Computed values

TaCuSi₂ (tantalum copper silicide) (#129)
functional: r2SCAN+SOC
DOS near E_F (about ±0.2 eV): 0.164 states/eV per atom

intermetallic MgZr₂Rh (#99), uniaxially strained by +1.5% along [110], zero transverse strain
functional: LAK
DOS near E_F (about ±0.2 eV): 0.447 states/eV per atom
⟨v_F⟩: 4.255 10⁵ m/s

YLaSi2 (Pmc21), on the lattice of CaLaSi2
functional: HSE
remark: doubtful: the k-mesh, or the interpolation on it, may be too coarse
DOS near E_F (about ±0.2 eV): 0.576 states/eV per atom

intermetallic Ca₂Al₃ (#71)
functional: r²SCAN
DOS near E_F (about ±0.2 eV): 0.543 states/eV per atom
direction-averaged ω_p: 4.915 eV
⟨ρλ⟩ (orientational average): 14.89 10⁻¹⁶ Ω m²

TiVGe (Pmmn)
functional: GGA-PBEsol
DOS near E_F (about ±0.2 eV): 0.547 states/eV per atom
Voigt–Reuss–Hill shear modulus: 62.02 GPa
aggregate Young's modulus Y (VRH): 165.3 GPa
direction-averaged ω_p: 3.741 eV
⟨ρλ⟩ (orientational average): 14.42 10⁻¹⁶ Ω m²
ν_H: 0.332

Rh2Ga2Ge (P-3m1)
functional: TM
remark: doubtful: the cell isn't fully relaxed
DOS near E_F (about ±0.2 eV): 0.492 states/eV per atom

NbV₂S₆ (niobium vanadium sulfide) (#148)
functional: rVV10+SOC
DOS near E_F (about ±0.2 eV): 0.603 states/eV per atom
maximum local spin moment: 0.797 Bohr magnetons
highest atom-resolved orbital moment m_L in absolute value: 0.014 Bohr magnetons

HfNbCu₂Si₄ (hafnium niobium copper silicide) (#99), at the lattice parameters of TiNbCu₂Si₄
functional: r²SCAN
DOS near E_F (about ±0.2 eV): 0.178 states/eV per atom